Calculated properties

According to r2SCAN on HSE06 geometries, Fe substituting for Si (Fe_{Si}) in 4H-SiC (4H polytype, charge +1, spin 3/2, on the hexagonal site of Si, about C3v symmetry, nucleus: Si with 4 C at 1.88 to 1.89 Å, 3.08 Å from the atom with the most spin, mean of 3 alike) (remark: the ground state is unsure; the isotropic part lacks core polarization) has a Si-29 contact hyperfine constant of -1.73 MHz and an A_dip(²⁹Si) (A∥ = A_iso + 2A_dip) of -0.83 MHz.
At the r2SCAN on HSE06 geometries level, interstitial Au (Au_{i}) in Si (charge 0, spin 1/2, about Td symmetry, nucleus: Si with 4 Si at 2.35 to 2.36 Å, 9.74 Å from the atom with the most spin, mean of 12 alike) (remark: this charge is never the stable one; probably depends on the cell's size; the isotropic part lacks core polarization) shows a Si-29 contact hyperfine constant of -3.59 MHz and an A_dip(²⁹Si) (A∥ = A_iso + 2A_dip) of -0.33 MHz.
At the PBEsol on HSE06 geometries level, Zn substituting for Si (Zn_{Si}) in β-Si3N4 (charge 0, spin 1, about Cs symmetry, nucleus: Si with 4 N at 1.72 to 1.73 Å, 4.1 Å from the atom with the most spin, mean of 2 alike) (remark: the isotropic part lacks core polarization) shows a Si-29 contact hyperfine constant of 7.44 MHz and an A_dip(²⁹Si) (A∥ = A_iso + 2A_dip) of 0.11 MHz.
According to DD-PBE0 on HSE06 geometries, C substituting for Si (C_{Si}) in alpha-quartz SiO2 (space group P3221) (charge -1, spin 1/2, about C1 symmetry, nucleus: Si with 4 O at 1.60 to 1.63 Å, 2.9 Å from the atom with the most spin) (remark: this charge is never the stable one; the isotropic part lacks core polarization) has a Si-29 contact hyperfine constant of -54.0 MHz and an A_dip(²⁹Si) (A∥ = A_iso + 2A_dip) of -3.83 MHz.